First-principles data

Formula  Case  Theory  Remark  Activation energy (Ea) relative to the adsorbed reactant state [eV]
cleavage of SiH₂I₂* into SiHI₂* and H* on CsCl-structured RuSi(110) with Ru/Si termination and 12.3 preadsorbed O per nm²  periodic surface cell of 0.97 square nanometres  r2SCAN+rVV10//rev-vdW-DF2  the same calculation in rev-vdW-DF2 missed its lab check on clean surfaces' barriers; the surface itself rearranges; the layer rearranges into a lower form than its reference; it may split as it lands; the layer has a lower arrangement that the search missed; counts from the reactant's rearranged layer; the search may have missed a lower arrangement of the layer; may include a further rebuilding of the surface  1.05